When TiMoAl (space group P3m1, #156) is calculated with EAM (force field), the lowest zone-center optical phonon frequency (negative if imaginary) is 68.33 cm⁻¹. When YSc4In3N8 (space group Pm, #6) (+1% biaxial strain parallel to (001)) is calculated with PBEsol, the unit-cell parameter a is 5.687 angstrom, the cell length b is 3.290 angstrom, the unit-cell parameter c is 10.67 angstrom, the D_calc is 6.120 g/cc, the avg. NN distance r_NN is 2.267 angstrom and the minimum first-shell coordination distance d_min of In is 2.290 angstrom. Experimentally, Ge (Fd-3m) has a bulk modulus of 77.2 GPa (diamond, 298 K). We ran SevenNet-0 (machine-learned potential) on diamond-cubic Ge (space group Fd-3m) and found that its B_0 is 43 GPa. When MgPb3O4 (space group I4mm) is calculated with r2SCAN (remark: doubtful: it includes the strain energy of another functional's geometry), the ΔE_f is -1.60 eV atom⁻¹. We ran r2SCAN on Ni2Cu3 (space group C2/m, #12) (uniaxial [100] strain of -1%) (remark: doubtful: the average over energy may be far from the value at the Fermi level itself, and can even change the other way) and found that its DOS near E_F (about ±0.2 eV) is 0.744 states/eV per atom. When Ca2ZrSnO6 (space group Amm2, #38) is calculated with PBEsol, the calculated smallest direct gap is 3.253 eV. When Sc2LaAlO6 (space group R3) is calculated with MACE-MPA-0 (machine-learned potential) (remark: without LO-TO splitting), the highest-frequency Γ mode without LO–TO splitting is 653 cm⁻¹. We ran HSE06@PBE on magnesium sulfide (space group P6_3mc, #186) (+3% biaxial strain parallel to (0001)) and found that its calculated bandgap energy is 4.07 eV. We ran PET-OMat-S (machine-learned potential) on LiFeC2O6 (space group R32, #155) and found that its elastic stiffness c11 is 129.5 GPa, its elastic stiffness c12 is 47.13 GPa, its elastic stiffness c13 is 17.91 GPa, its elastic stiffness c33 is 121.4 GPa and its elastic stiffness c44 is -3.97 GPa. When YScInN3 (space group Imm2) is calculated with PBEsol, the volume per atom is 12.7 A^3/atom. We ran PBEsol on delafossite PtCoO2 (uniaxial [0001] strain of +3%) and found that its avg. Fermi velocity v_F is 5.502 10⁵ m/s, its E_strained − E_unstrained is 14.50 meV atom⁻¹ and its σ (uniaxial, tension positive) is 15.47 GPa. When PtCuGe2 (space group Pnnm, #58) is calculated with RPBE, the volume per atom is 17.1 A^3/atom.